DFT results

When Cs3VTe4 (I-43m) is calculated with HSE, the ΔEf is -0.87 eV per atom.
We ran rVV10 on monoclinic C5FeS5 (C2/c, #15) and found that its ΔEf is 0.51 eV per atom.
When trigonal SnTaS2Te2 (P3m1, #156) is calculated with MACE-MPA-0 (machine-learned potential) (remark: doubtful: it includes the strain energy of another functional's geometry), the ΔEf is -0.39 eV per atom.
We ran DFT-LDA on tetragonal Ca4Mn4P4CN3 (I4mm, #107) (remark: doubtful: it includes the strain energy of another functional's geometry) and found that its ΔEf is -0.92 eV per atom.
We ran HSE on monoclinic Sc4SnAsTe2 (P2/m, #10) and found that its ΔEf is -1.26 eV per atom.
We ran revTPSS on trigonal Ag2TcF6 (P-3m1, #164) (remark: doubtful: it includes the strain energy of another functional's geometry) and found that its ΔEf is -1.35 eV per atom.
When IrCoSi4 (R-3m) is calculated with rSCAN (remark: doubtful: it includes the strain energy of another functional's geometry), the ΔEf is -0.44 eV per atom.
We ran HSE on tetragonal Mn6C2O (P-421m, #113) (remark: doubtful: it includes the strain energy of another functional's geometry) and found that its ΔEf is -0.01 eV per atom.
When orthorhombic In2SSe2 (Immm, #71) is calculated with WC, the ΔEf is -0.48 eV per atom.
We ran HSE06+D3(BJ) on Sn2Pt3S5Se5 (P3m1) (remark: doubtful: it includes the strain energy of another functional's geometry) and found that its ΔEf is -0.47 eV per atom.
We ran r2SCAN+SOC on rhombohedral Nb3Ru4Zn (R-3m, #166) and found that its ΔEf is -0.37 eV per atom.
When orthorhombic WTaTe4 (Cmm2, #35) is calculated with r2SCAN+rVV10, the ΔEf is -0.22 eV per atom.
We ran SevenNet-l3i5 (machine-learned potential) on rhombohedral Cd3HgTe4 (R3m, #160) and found that its ΔEf is -0.40 eV per atom.
We ran SevenNet-0 (machine-learned potential) on trigonal BaTiRuO6 (P-31m, #162) and found that its ΔEf is -2.06 eV per atom.
When tetragonal Hf3TaFe4 (P4/mmm, #123) is calculated with GGA-PBEsol, the ΔEf is -0.33 eV per atom.
We ran SevenNet-0 (machine-learned potential) on orthorhombic Ir4CuAl3 (Pmmm, #47) and found that its ΔEf is -0.67 eV per atom.
We ran HSE on trigonal Ga2Al2As3Sb (P3m1, #156) and found that its ΔEf is -0.45 eV per atom.
When HfGa2 (Cmcm) is calculated with RPA@r2SCAN, the ΔEf is -0.38 eV per atom.
When monoclinic Sr2HfPtO6 (C2/m, #12) is calculated with HSE, the ΔEf is -2.59 eV per atom.
When tetragonal SrCu4P3 (P4/mmm, #123) is calculated with BLYP, the ΔEf is -0.34 eV per atom.
When tetragonal nickel monogermanide (I4/mmm, #139) is calculated with DFT-LDA, the ΔEf is -0.24 eV per atom.
When ZrGeO4 (P21/c) is calculated with GGA-PBEsol, the ΔEf is -2.57 eV per atom.
When orthorhombic Lu5BiTe4 (Immm, #71) is calculated with PET-OMAD-S (machine-learned potential) (remark: doubtful: it relaxed to a cell whose proportions differ from the given one's by over 8%), the ΔEf is -0.97 eV per atom.
We ran SCAN on tetragonal NaBaAgHfS4 (P-421m, #113) (remark: doubtful: it includes the strain energy of another functional's geometry) and found that its ΔEf is -1.56 eV per atom.